Calculated properties

PBEsol+DMFT predicts that a (001) slab of Ti$_{2}$NiAs (P2$_{1}$/m) (13.1 Å thick layer) has a largest screened d-shell local moment in the paramagnetic phase of 0.347 μB, a max. d-shell μ$_{inst}$ of 1.679 μB and a quasiparticle mass enhancement of 1.289.